Simulation summary

the reaction SiHCl3* → SiHCl2* + Cl* on Si-terminated tetragonal WSi2(112) precovered with 12.9 O per nm², 1.24 nm² cell
functional: RPBE//rev-vdW-DF2
remark: the surface itself rearranges; may include a further rebuilding of the surface; the barrier may be too low, as DFT didn't follow the whole path; the reactant is unbound in this method, so this means little
activation energy from the adsorbed reactant: 1.67 eV

wurtzite BeO in P63mc, Cr migration by the interstitial mechanism, path: the lowest for long-range travel within one plane, charge +3
functional: DFT (r2SCAN)
remark: a rival form or path lies close; the supercell may bias an open shell's anisotropy; not checked against measurements
strain derivative of the migration barrier for biaxial strain in the (001) plane (tensile positive): 26 meV/%
minimum strain derivative of the migration barrier over orientations, uniaxial stress along [100] (tensile strain positive): -28 meV/%
maximum strain derivative of the migration barrier over orientations, uniaxial stress along [100] (tensile strain positive): 32 meV/%

fluorinated monoclinic HfO2 (001) bearing 7.6 bridge-bonded F/nm², then modified by 0.9/nm² substitutions of 2 F for an O, recoil ejection of HfF4 from the surface, HfF4 incl. shared ligands, outward surface-normal kick, 3 Hf-O, 3 F-Hf surface bonds, Hf 1.70 Å below the top atom, 1.06 nm² cell, 0 K
functional: HSE06 on r²SCAN geometries
remark: not checked against measurements
energy cost of removing a neutral HfF4 group with both fragment and surface held rigid: 11.05 eV

the aqueous cleavage of the Si-N bond of SiF3-N(SiH3)2 (a cluster model of silicon nitride) by F⁻, no further explicit waters, etchant at 1 mol/L, associative path
functional: LC-ωPBE-D3(BJ)/SMD//B3LYP-D4
remark: this method missed its lab check; rough, as its top isn't a saddle; with so few waters the barrier may be far off; ωB97M-V's Si-N barriers are far below those from measured etch rates
Gibbs energy of activation at 25 °C taken as the largest increase from the reactants or any preceding minimum: 178.3 kJ mol⁻¹
log10 k (Eyring, per bond, k in s⁻¹, 25 °C, 1 M etchant): -18.4

Ir(111)-(2×2) with 0.25 ML of O in fcc sites, surface O atom (bonded to Ir, and to Mo of the adsorbate; 0.8 Å above the adsorbate-free surface's top heavy atom) beside intact adsorbed MoCl5, θ = 0.98 nm⁻²
functional: PBEsol ΔSCF on r²SCAN+rVV10 geometries
remark: its lab check passed, but had no case like this; may be in another magnetic state; at best metastable, as a reacted form is lower; a bond of the surface opens
O 1s core-level binding energy (CLBE, Fermi-level reference, aligned to one measured peak): 530.58 eV

Al0.67Sc0.33N with dual cation substitution by Mg (4.17%) and Hf (4.17%) in the layered-hexagonal (h-BN-type) phase, layers held planar, fully relaxed, single Al28Sc16Hf2Mg2N48 SQS
functional: r²SCAN+rVV10
V per cation: 22.36 Å^3
c/a ratio: 1.247

interstitial H near the interface of amorphous Al2O3 on SnO(001), 0.0 Å into the SnO from interface 1, bonded to 1 O at charge +1, bonded to 1 Sn at charge -1
functional: HSE06+D3(BJ)
remark: one site in one model; the H stays a proton, with its electrons on the stack's own atoms; this method missed its lab check
isotropic 119Sn hyperfine splitting constant of the atom bearing the most spin density, in the 0 charge state: 593.4 MHz

fourth TS on the aqueous pathway for OH⁻-induced Si–N bond cleavage in the Si(OH)3–NH2 cluster representing silicon nitride, 2 further explicit waters, etchant at 1 mol/L, associative path; at this point: Si-N breaks
functional: ωB97M-V/SMD//B3LYP-D4
Si–N(leaving group) Wiberg bond index: 0.18
partial charge on the central Si from IAO population analysis: 1.84 e
charge of the departing N atom in the intrinsic atomic orbital basis: -0.80 e

macedonite (PTO), Ce-on-Pb substitution
functional: DD-RSH-CAM
remark: not checked against measurements
zero-phonon energy for electron capture at a centre of charge +2: 2.69 eV
reorganisation energy λ for electron capture by a centre of charge +2: 1.19 eV
mean energy of the phonons coupled to electron capture by a center of charge +2: 66 meV
Huang–Rhys factor (lower bound) for electron capture in the +2 charge state: 18.0
classical ΔEb for nonradiative electron capture at charge +2: 0.48 eV
photoluminescence peak energy for radiative recombination of a conduction-band electron with the defect in charge state +2: 1.51 eV

H2O2* → 2 OH* on CH2CHCHCH2-precovered Mo(110) (1.8 CH2CHCHCH2/nm²), 1.12 nm² of surface per periodic cell
functional: optB88-vdW//rev-vdW-DF2
remark: the same calculation in rev-vdW-DF2 missed its lab check on clean surfaces' barriers; the layer has a lower arrangement that the search missed; a lower path, on which other bonds change too, may exist; no saddle, as the path falls straight to the products; a reactant or product has no intact minimum
ΔE from the separately adsorbed products to the top of the proposed path: 5.25 eV
barrier along the proposed path, relative to the gas-phase reactant: -0.86 eV

diniobium nitride in P-31m, migration of the Na interstitial
functional: DFT (r2SCAN)
remark: not checked against measurements
activation energy for migration within the (001) plane: 0.51 eV
activation energy for migration in three dimensions: 0.99 eV
transition-state solution energy of Na, highest saddle, vs. elemental bulk Na: 8.16 eV

gaseous SbH(NEtMe)2, name: bis(ethylmethylamido)hydridoantimony
functional: r²SCAN-D4//ωB97X-D3(BJ)
remark: not checked against measurements; the ion is at best metastable
adiabatic EA: 0.25 eV
vertical detachment energy of the anion: 1.21 eV